Calculated properties

Sc4SnCN2 in #156 by GGA-PBEsol → lowest principal resistivity ρ_min at 300 K (phonon scattering only) 19.86 uOhm cm, resistivity anisotropy ρ_max/ρ_min 32.97, electrical resistivity of a square nanowire 8 nm wide at 300 K 30.8 uOhm cm
RhIrGa2 in #225 by GGA-PBEsol → lowest principal resistivity ρ_min at 300 K (phonon scattering only) 14.03 uOhm cm, resistivity anisotropy ρ_max/ρ_min 1.00, resistivity due to phonon scattering at 77 K, calculated with Ziman's formula 2.66 uOhm cm, phonon-limited (1/ρ)(dρ/dT) at T = 300 K 0.35 % per K, Drude relaxation time at 300 K 12.7 fs, ħω_p (PBEsol) 5.23 eV
L10 PtCd by GGA-PBEsol → lowest principal resistivity ρ_min at 300 K (phonon scattering only) 2.57 uOhm cm, resistivity anisotropy ρ_max/ρ_min 1.70, resistivity due to phonon scattering at 77 K, calculated with Ziman's formula 0.74 uOhm cm, phonon-limited (1/ρ)(dρ/dT) at T = 300 K 0.34 % per K, Drude relaxation time at 300 K 26.8 fs, ħω_p (PBEsol) 7.17 eV
BaRu2P2 in I4/mmm by GGA-PBEsol → lowest principal resistivity ρ_min at 300 K (phonon scattering only) 18.23 uOhm cm, resistivity anisotropy ρ_max/ρ_min 1.28, resistivity due to phonon scattering at 77 K, calculated with Ziman's formula 2.71 uOhm cm, phonon-limited (1/ρ)(dρ/dT) at T = 300 K 0.39 % per K, Drude relaxation time at 300 K 21.8 fs, ħω_p (PBEsol) 3.38 eV